Simulation summary

Crystal; Space group; Case; Functional; Remark; Result
F-terminated Si(100)-(2×1) (one F per dimer atom); -; "etch step (*Si)2(*SiF)SnF + F2(g) → (*Si)(*SiF)SnF2 + *SiF (F2 breaking the Sn-Si back bond; Sn in place of the reacting Si atom), computational cell spanning 1.18 nm² in the surface plane"; HSE06-D3(BJ)//r2SCAN+rVV10; its k-points omit Γ, so the gap may be too wide; "calculated pre-reaction bandgap of the thin slab with surface states 1.84 eV; highest occupied level of the slab relative to the vacuum level before reaction -7.20 eV; E_LUMO − E_vac of the slab before reaction -5.36 eV; calculated electronic gap of the thin product slab (surface states included, no gas-phase products present) 2.04 eV; highest occupied energy level of the slab relative to vacuum after the reaction step and removal of any gaseous product -7.52 eV; lowest unoccupied eigenvalue of the reacted slab, referenced to the vacuum level, with no gas-phase products present -5.48 eV"
dication [Co(C₃H₄N₂)₃(H₂O)₃]²⁺ in water; -; "octahedral, quartet, ligand bound by 3 ring N, protonated at ring N ×3; ligand, in any protonation state: imidazole"; ωB97M-V/SMD//B3LYP-D4 with no outer waters; -; "net atomic charge of cobalt from intrinsic atomic orbitals 1.39 e; mean intrinsic atomic orbital charge per imidazole ligand 0.13 e; average IAO charge per water ligand 0.08 e; most positive H atomic charge (IAO) 0.426 e; unpaired spin population on the Co atom 2.77"
TiSi₂; No. 70; random substitution of titanium by magnesium, 36% of Ti sites, equivalent to 11.9 per 100 total lattice sites, no thermal vibrations, isotropic average; r2SCAN + Kubo-Greenwood on PBEsol geometries; -; "residual resistivity ρ0 106 μΩ·cm; ρ_res/c (c = defect concentration) 8.9 μΩ cm per % of sites"
the first transition state in the aqueous cleavage of the Si-N bond of Si(NHSiH3)(NH2)2-NH2 (a cluster model of silicon nitride) by H2PO4⁻; -; "3 further explicit waters, etchant at 1 mol/L, associative path; at this point: Si-O forms"; B3LYP-D4/C-PCM; -; "interatomic distance r(Si-N) for the bond to the departing group 1.859 angstrom; absolute value of the imaginary frequency 92 cm⁻¹; incipient Si–O bond length 2.387 angstrom; entering group–reaction centre–leaving group angle 81 °"
bare rutile SnO2(110); -; ordered monolayer of the phosphonic acid C6H6F9O3P (R-PO(OH)2 → RPO3H* + H*, R = 1H,1H,2H,2H-perfluorohexyl, H* on a surface anion); optB88-vdW on rev-vdW-DF2 geometries; "this kind of calculation missed its lab check; sensitive to the slab's thickness; at one density or more, a proton has passed between the heads, so the equation gives their average form; at one density or more, protons moved, so the layer isn't quite the equation's product"; most stable coverage by energy per molecule (among 1.86, 2.33 and 3.11) 1.86 molecules/nm²
HCl* dissociation to Cl* + H* on Cl-precovered (5.6 nm⁻²) Al-terminated RuAl(100); -; 1.07 nm² of surface per periodic cell; RPBE//rev-vdW-DF2; the search may have missed a lower arrangement of the layer; reverse activation energy relative to the separately adsorbed products 1.35 eV
P at an Ni site in a-Ni₅₀Zr₅₀; -; mean of the per-site values; PBEsol on r2SCAN geometries; "not checked against measurements; a learned potential made the glass; only 2 sites gave a value; sites were chosen for an easy hop of the host's atom"; "solute–vacancy binding energy for an adjacent Ni vacancy (positive = attraction) 0.18 eV; vacancy-mediated migration barrier into an adjacent Ni vacancy 1.12 eV"
amorphous In-Ga-Zn-O (In:Ga:Zn = 3:2:1); -; "O atom (bonded to 2 In and 1 Ga; 2.96 Å from the defect) at interstitial H (charge -1; as H on metal; nearest metals In at 1.9 Å, In at 2.2 Å, In at 2.7 Å, In at 2.8 Å and Ga at 2.9 Å)"; r²SCAN; "not checked against measurements; a learned potential made the glass; usually not the lowest form at this charge; without the cell's charged background, about 0.2 eV higher per unit of positive charge; with the core hole its sign may differ"; "initial-state ΔBE(O 1s) vs. the O mean in the defect-free film -0.29 eV; initial-state oxygen 1s core-electron binding energy minus that of the same atom without the defect -0.01 eV"
GaN; -; fluorine–cadmium complex (F_{N}–Cd_{Ga}), charge 0, spin 1/2, about C1 symmetry, nucleus: N with 4 Ga at 1.93 to 1.95 Å, 1.94 Å from the atom with the most spin, the higher in isotropic coupling's size of 2 such; PBEsol on HSE06 geometries; this charge is never the stable one; "isotropic ¹⁴N hfcc 30.7 MHz; dipolar hyperfine coupling T of ¹⁴N (A∥ = A_iso + 2T) 2.93 MHz; ¹⁴N nuclear quadrupole coupling constant -0.23 MHz; site spin magnetisation (Voronoi-cell integration) 0.069 electrons"
H at an interstitial site in amorphous In-Sn-Zn oxide (In:Sn:Zn = 1:1:1 at. ratio); -; 150-atom model no. 3; DD-PBE0 + transition-state theory with r2SCAN prefactors; "a learned potential made the glass; the activation energy is too high, to judge by measurements on In-Ga-Zn oxides"; "Ea(D) of the defect (q = +1, 100–400 °C) 1.00 eV; log10 of the Arrhenius prefactor of the diffusivity in cm²/s for charge +1 between 100 and 400 °C -3.2"
a-InGaO (In:Ga = 1:5); -; "Ga atom (bonded to 5 O; 2.79 Å from the defect) at interstitial H (charge -1; as a hydroxyl; nearest metals Ga at 2.3 Å, Ga at 2.8 Å, Ga at 2.8 Å, Ga at 2.8 Å and Ga at 3.2 Å)"; HSE06 on r2SCAN geometries; "such values missed their lab check; a learned potential made the glass; the structure isn't a minimum in HSE06; metals trap two of the electrons, and in HSE06 such forms are almost never as stable as charge +1"; NQCC C_Q for Ga-71 -10.4 MHz
gaseous V(CF3)Cl3; -; name: trichloro(trifluoromethyl)vanadium; binary-encounter-Bethe (BEB) theory on G0W0 levels//ωB97X-D3(BJ); not checked against measurements; "Maxwellian electron-impact ionization rate coefficient at Te = 2 eV 1.9e-16 m³/s; Maxwellian electron-impact ionization rate coefficient at Te = 3 eV 2.1e-15 m³/s; Maxwellian electron-impact ionization rate coefficient at Te = 5 eV 1.7e-14 m³/s; Maxwellian electron-impact ionization rate coefficient at Te = 10 eV 1e-13 m³/s"
gas-phase dissociative electron attachment e⁻ + Cr(CO)4(PMe3) → Cr(CO)3(PMe3)⁻ + CO; -; -; ωB97M-V//ωB97X-D3(BJ); "not checked against measurements; a ground state's spin is unsure"; thermodynamic threshold energy at 0 K 0.81 eV
zircon-type HfSiO₄; -; vacancy–yttrium complex (V_{O}–Y_{Hf}), charge 0, spin 1/2, about Cs symmetry, nucleus: O with 1 Si at 1.63 Å and 2 Hf at 2.11 to 2.31 Å, 3.29 Å from the atom with the most spin, mean of 2 alike; r2SCAN on HSE06 geometries; "this charge is never the stable one; the sign means little, as η is near 1"; oxygen-17 quadrupole coupling constant (QCC) -2.81 MHz
Ru(acac)2(CO)₂* → Ru(CH₃C(O)CHC(CH₂)O)(acac)(CO)₂* + H* (acac = acetylacetonate) on Ru(10-15) with a preadsorbed CH₃ layer of 4.1 per nm²; -; 1.69 nm² cell, acac: acetylacetonate; rev-vdW-DF2; -; "transition-state C–H bond length for the bond being broken 1.44 angstrom; ν_imag of the transition state (magnitude, slab frozen) 893 cm⁻¹; net Bader charge of the adsorbate at the transition state -1.51 e; ZPE correction to Ea,fwd -0.17 eV"
1T-HfS₂-monolayer-supported Fe2 cluster; -; most stable configuration found, no reaction with the surface; PBEsol; "the same calculation in r2SCAN+rVV10 missed its lab check; rests on an intact structure that is metastable against reacting with the surface"; "binding energy per atom relative to isolated adatoms (positive = bound) -0.49 eV; energy cost of splitting off one atom as an isolated adatom -0.97 eV; formation energy per atom relative to the bulk metal 1.47 eV; cohesive energy per atom of the adsorbed cluster, including its bonding to the surface, vs. free atoms (positive = bound) 4.19 eV"
PtAl2; Fm-3m; fluorite-type structure, in shear on (110) along [1-10], other stresses relaxed; r²SCAN; "this method missed its lab check; in r2SCAN an instability sets in before the peak; the crystal gives way abruptly"; ideal shear strength τ_max (first peak of true stress vs. strain) 19.8 GPa
HfF₃I + HI → HfF₂I₂ + HF (gas-phase protonolysis); -; -; transition-state theory with Eckart tunneling on PW6B95-D3(BJ)//ωB97X-D3(BJ); the same calculation in ωB97M-V missed its lab check on rates; "decadic logarithm of the reaction rate constant in cm³ per molecule per second at 100 °C in the high-pressure limit -18.3; decadic logarithm of the reaction rate constant in cm³ per molecule per second at 200 °C in the high-pressure limit -17.2; decadic logarithm of the reaction rate constant in cm³ per molecule per second at 300 °C in the high-pressure limit -16.5; decadic logarithm of the reaction rate constant in cm³ per molecule per second at 400 °C in the high-pressure limit -16.0"
gas-phase ligand exchange CrO2Cl2 + Al(N(CH3)2)3 → CrO2(N(CH3)2)Cl + Al(N(CH3)2)2Cl; -; -; PW6B95-D3(BJ)//ωB97X-D3(BJ); not checked against measurements; ΔrH(298 K) -107.2 kJ mol⁻¹
reaction CoCl2* + Si* → CoCl* + SiCl* on Co/Si-terminated CoSi(100) precovered with 13.7 Si per nm²; -; 1.17 nm² of surface per periodic cell; rev-vdW-DF2; "this method missed its lab check on clean surfaces' barriers; it may split as it lands; the surface itself rearranges; the barrier may be too high, as the path starts above the reactants' lowest state; a lower path, on which other bonds change too, may exist; the path may rise further; the barrier may be too low, as DFT didn't follow the whole path; only an estimate, as no saddle converged"; activation energy relative to the separately adsorbed reactants 1.23 eV
O interstitial close to the Si(110)/SiO₂ interface; -; 5.7 Å into the amorphous SiO2 from interface 2, bonded to 1 H + 1 O at charge 0, bonded to 1 H + 1 Si at charge -2, Fermi level at the VBM of Si, against O2 molecules; r²SCAN; "one site in one model; not converged with the cell's size; not checked against measurements"; formation energy for a defect charge of -2 1.74 eV
underdense amorphous InGaZnO₄ of density 5.24 g/cm³; -; "Zn atom (neighbours O at 1.95, 1.99 and 2.03 Å; H at 1.65 Å; nearest metal Ga at 2.74 Å; 1.65 Å from the defect) at an O vacancy with one H 2.1 Å away (charge -1; as H on metal; the missing O was bonded to 2 Ga and 1 Zn; the metals nearest to the vacant site are Ga at 1.4 Å, Ga at 1.4 Å, Zn at 1.9 Å, Ga at 3.8 Å and In at 3.8 Å)"; r²SCAN; "such values missed their lab check; a learned potential made the glass; metals trap two of the electrons, and in HSE06 such forms are almost never as stable as charge +1"; "zinc-67 quadrupolar coupling C_Q 15.7 MHz; quadrupolar asymmetry parameter ηQ 0.85"
a-InZnO (In:Zn = 1:5); -; "Zn atom (bonded to 5 O; 3.28 Å from the defect) at an O vacancy with one H 2.3 Å away (charge -1; as H on metal; the missing O was bonded to 1 In and 4 Zn; the metals nearest to the vacant site are Zn at 1.5 Å, Zn at 1.7 Å, Zn at 2.0 Å, Zn at 2.4 Å and In at 2.4 Å)"; r²SCAN; "not checked against measurements; a learned potential made the glass; it may ionize in a larger cell; metals trap two of the electrons, and in HSE06 such forms are almost never as stable as charge +1; without the cell's charged background, about 0.2 eV higher per unit of positive charge; with the core hole its sign may differ"; "initial-state ΔBE(Zn 1s) vs. the Zn mean in the defect-free film -0.19 eV; initial-state zinc 1s core-electron binding energy minus that of the same atom without the defect 0.00 eV"
adsorbate-free W(110); -; "band of the W-C stretch of CH bonded to two C and W (mixed with the skeletal bend at CH bonded to two C and two W; skeletal bend at CH bonded to two C and W; the lower in wavenumber of 2 such; one mode per cell) at the reacting site after the step aniline → NHPh* + H* (aniline dissociates at a bond to H), cell covering 1.1 square nanometres"; r2SCAN+rVV10; "not checked against measurements; the product may have lower forms"; IIR per cell (E ⊥ surface) 0.1 km/mol
monoclinic HfO2; P21/c; Nb on Hf's site next to Y on Hf's site, in its lowest form at each charge; HSE06; not checked against measurements; "lowest eigenvalue of the elastic dipole tensor in charge state 0 (positive for lattice expansion) 1.7 eV; P2 (q = 0), elastic dipole tensor eigenvalue with P1 ≤ P2 ≤ P3 (positive for expansion) 3.8 eV; largest eigenvalue of the defect force-dipole tensor at charge 0 (positive when the defect expands the lattice) 6.9 eV"
reaction HfCpCl3* + H* → HfCpCl2* + HCl* on Hf/N-terminated HfN(100); -; -; harmonic transition-state theory on RPBE//rev-vdW-DF2; "freeing the products takes more than this barrier; only an estimate, as no saddle converged; a reactant or product has no intact minimum"; "log10 of the forward rate constant in s⁻¹ at 200 °C, per site at unit coverages -16.4; log10 of the forward rate constant in s⁻¹ at 300 °C, per site at unit coverages -11.1; log10 of the forward rate constant in s⁻¹ at 400 °C, per site at unit coverages -7.4"
borosilicate glass (BSG) with 4 B atoms per 15 Si atoms (Si₃₀B₈O₇₂ cell); -; one N2 molecule, at one cell's bottleneck, in a ring of 7 Si, 3 B and 10 O atoms, centred 2.42 Å from the nearest atom of the undisturbed glass, closest contact N to B 2.66 Å; rev-vdW-DF2 on r2SCAN+rVV10 geometries; "not checked against measurements; the glass is a bond-switching model"; "gas permeation barrier, taken as the maximum insertion energy along the easiest path through the glass with respect to the free gas 0.47 eV; diffusion activation energy ED (maximum along the most favourable pathway through the glass, measured from the most stable site) 0.79 eV"
Mo₃Si; No. 223; cobalt in an interstitial position (Coᵢ); RPBE on r2SCAN geometries; not checked against measurements; solution energy of Co relative to bulk Co 4.29 eV
the transition state of the gas-phase ligand exchange SiH3N(CH3)2 + BBr3 → SiH2BrN(CH3)2 + BHBr2; -; singlet path; ωB97X-D3(BJ); -; "absolute value of the imaginary frequency 127 cm⁻¹; r_Si–B (extra reactant–reactant bond) 2.56 angstrom; Si-B MBO (additional reactant–reactant bond) 0.15; Σq_Hirshfeld (atoms of reactant 1) 0.24 e"
GaP; -; vacancy–magnesium complex (V_{P}–Mg_{Ga}), charge -1, spin 1/2, about Cs symmetry, nucleus: Ga with 4 P at 2.36 to 2.37 Å, 3.98 Å from the atom with the most spin; HSE06; the isotropic part lacks core polarization; "⁶⁹Ga principal hyperfine coupling constant (smallest in magnitude) 74.4 MHz; intermediate-magnitude principal value of the ⁶⁹Ga hyperfine tensor 75.5 MHz; ⁶⁹Ga A-tensor eigenvalue of largest magnitude 86.3 MHz"
reaction RhCp(CO)2* → RhCp(CO)* + CO* on Rh(211) precovered with 11.2 H per nm²; -; 1.78 nm² of surface per periodic cell; r2SCAN+rVV10//rev-vdW-DF2; "the same calculation in rev-vdW-DF2 missed its lab check on clean surfaces' barriers; an adsorbate's ring lies on the surface, and has nearly left its metal; the slab's lower magnetic state isn't used"; barrier height from the adsorbed reactant to the transition state 0.14 eV
Q³ α-cristobalite SiO₂(101) surface (4.9 SiOH nm⁻²); -; band of the antisymmetric C-H stretch of CH3 bonded to C (2 modes per cell) at the reacting site after the step O-MoCl4* + AlEt3 → O-MoEtCl3* + AlEt2Cl (earlier: MoCl5 binds at O-H and loses Cl as HCl), cell covering 1.6 square nanometres; r2SCAN+rVV10; "not checked against measurements; the product may have lower forms"; IIR per cell (E ⊥ surface) 2.1 km/mol